Crystal	Space group	Case	Theory	Chemical isomer shift of antimony with respect to InSb [mm/s]	Sb Mössbauer quadrupole coupling constant e²qQ [mm/s]	Electric field gradient (EFG) V_zz at antimony nuclei [×10²¹ V/m²]	Electric field gradient asymmetry η at the antimony nucleus
hexagonal Ga3Sb3Sc10	P-62m	Mössbauer signal from 121Sb nuclei	DFT (r2SCAN)	1.68	-4.83	11.0	0.14
Sr4Sb2S	Cmce	121Sb Mössbauer spectrum	r2SCAN+rVV10	1.27	3.36	-7.67	0.63
Y2Rh4Ge3Sb	P-4m2	121Sb Mössbauer spectrum	DFT (r2SCAN)	2.20	6.13	-14.0	0.00
monoclinic Ge2S3Sb	P2_1/m	Mössbauer signal from 121Sb nuclei	r2SCAN+rVV10	-3.78	17.27	-39.4	0.27